Compound  Symmetry  System  Method  Remark  Total net spin on gold atoms [electrons]  Total net spin on lithium atoms [electrons]  Total net spin on silicon atoms [electrons]
diamond cubic Si  Fd-3m  Au on Si's site next to interstitial Li, charge 0, spin 1, about C3v symmetry  DD-PBE0 on HSE06 geometries  the ground state is unsure  0.33  0.03  1.64